First-principles data

At the HSE06 level, an arsenic dopant on a sulfur site in tetragonal K2Na2SSe [P4mm] (1/4 substitution) (remark: doubtful: differences from other cells or methods may come from unequal k-meshes, smearings or other settings) shows a max. atomic spin moment ms of 0.359 μ_B.
At the r2SCAN+SOC level, a (010)-oriented monoclinic Ba2Ir2BGe2 surface [C2/m] (4.3-Å-thick slab) shows a calculated Eg of 0.0 eV.
At the PET-OMAD-S (machine-learned potential) level, a neutral hydrogen interstitial defect in monoclinic In5P2AsSb2 [Cm] (30-atom simulation cell, with respect to the elemental phases) shows a formation energy E_f of 0.6 eV.
At the EV93 level, a carbon dopant on an oxygen site (site 3 of 4) in monoclinic CaAl2O4 (calcium monoaluminate) [P2_1/m] (C doping level: 6.25%) shows a total spin moment ms of the cell of 1.999 μ_B and a max. atomic spin moment ms of 0.743 μ_B.
At the r2SCAN+SOC level, a magnesium dopant on an indium site in L21 HfAu2In (1/8 substitution) shows a density of states within about 0.4 eV of the Fermi energy of 0.274 states/eV per atom.
According to DSH, a selenium dopant on a tellurium site (next to 2 Cd and 2 Mg) in monoclinic MgCd2STe2 [Cm] (1/12 substitution) has a calculated max. energy gap near EF of 2.329 eV and a calculated HOMO-LUMO gap of 2.329 eV.
At the HSE06 level, tetragonal Ba8SrCa3N4Bi4 [I4/mmm] (remark: doubtful: it includes the strain energy of another functional's geometry) shows a formation energy referenced to the P4/mmm phases of Ba2SrNBi and Ba2CaNBi of 0.453 meV/atom.
At the LDA level, trigonal tin silicide (SnSi5) [P3m1] shows a density of states within about 0.4 eV of the Fermi energy of 0.111 states/eV per atom.
At the r2SCAN level, a (110)-oriented monoclinic Hf5C4N surface [C2/m] (12.3-Å-thick slab) shows an average nearest-neighbor distance of 2.188 Å, a separation of the film's two opposite outermost atomic planes of 11.40 Å and a shortest interatomic distance of 2.029 Å.
According to r2SCAN, tetragonal intermetallic La2Rh2Au [P4/mbm] has a density of states within about 0.2 eV of the Fermi energy of 0.584 states/eV per atom.
According to r2SCAN, monoclinic MgBe3Ge4P8 [C2] has an electron effective mass m* of 0.56 m₀.
At the SCAN+rVV10 level, a (001)-oriented tetragonal GaMoO4F surface [P4/nmm] (8.0-Å-thick slab) shows a calculated lowest direct bandgap of 3.470 eV.
At the r2SCAN+D3(BJ)-ATM level, a neutral lithium interstitial defect in rhombohedral TiP2S6 [R3] (simulation box of 36 atoms) shows a total spin moment ms of the cell of 1 μ_B and a max. atomic spin moment ms of 0.277 μ_B.
At the r2SCAN level, the (11-20) surface of Sr2RhZn [R3m] (8.6 Å film) shows an average nearest-neighbor distance of 2.727 Å, a separation of the film's two opposite outermost atomic planes of 6.574 Å and a shortest interatomic distance of 2.403 Å.
According to EAM (force field), the (110) surface of Au2Ag3Cu2 [Cmmm] (12.0 Å film) has a surface energy γ of 1.2 J m-2.
At the optPBE-vdW level, a gallium dopant on a tin site in rhombohedral TlSnCl3 (thallium trichlorostannate) [R3c] (1/6 substitution) (remark: doubtful: the moment doesn't fit the electron count, so bands are partly filled on this k-mesh) shows a total spin moment ms of the cell of 0.556 μ_B and a max. atomic spin moment ms of 0.184 μ_B.